At the HSE06 level, Zn substituting for Nb in Cu3Au-type NbIr₃ (sublattice concentration 1/8) (remark: doubtful) shows a ΔE_sub of 2.46 eV.
At the r²SCAN level, orthorhombic MnAu₁₄Ge (space group Amm2, orthorhombic) shows a DOS within ~0.4 eV of E_F of 0.338 states/eV per atom, a spin polarisation in the vicinity of the Fermi level of -3.89 % and a highest spin magnetic moment among all atomic sites of 4.370 μB.
According to r2SCAN+SOC, the (11-20) surface of PtBi2Se (space group R-3m) (7.9 Å film) (remark: doubtful: it includes the strain energy of another functional's geometry) has a surface formation energy of 0.53 J/m2.
According to PBEsol, Sn substituting for Pd in monoclinic SrZrPdTe₃ (space group P2₁/m, monoclinic) (sublattice concentration 1/4) has a ΔE_sub of 1.38 eV.
At the PET-OMat-S (machine-learned potential) level, tetragonal Ag₄In (space group I4/m, tetragonal) shows a volume per atom of 18.8 Å3/atom.
At the OFR2 level, V substituting for Cd in zinc-blende CdS (space group F-43m) (1 in 16) (remark: doubtful: it includes the strain energy of another functional's geometry) shows a ΔE_sub of 0.72 eV.
According to SCAN+rVV10, Si substituting for Ge in tetragonal Na₂BeGeSe₄ (space group I4̄, tetragonal) (sublattice concentration 1/4) (remark: doubtful: it includes the strain energy of another functional's geometry) has a ΔE_sub of -0.66 eV.
According to r²SCAN, monoclinic Ga₂AlAs₂Sb (space group Pm, monoclinic) has an a-axis length of 7.140 Å, a unit-cell parameter b of 4.122 Å and a lattice constant c of 10.10 Å.